formula	system	theory	remark	activation barrier from the adsorbed state [eV]	reverse activation energy from the adsorbed products [eV]	overall energy barrier including desorption (largest rise from any state to a later one) [eV]
α-cristobalite SiO2(101) with 4.9 single silanols per nm²	reaction O-Co(C5H5)* + H2 → O-CoH* + CpH (co-reactant's ligand exchange; following O-H* + CoCp2 → O-Co(C5H5)* + CpH; the grafted Co is bonded to one O and one OH of the surface), 1.63 nm² cell	HSE06-D3(BJ)//r2SCAN+rVV10	r2SCAN+rVV10 missed its lab check on barriers; a spin crossing wasn't calculated; the reference surface isn't in its lowest form	0.88	0.30	1.03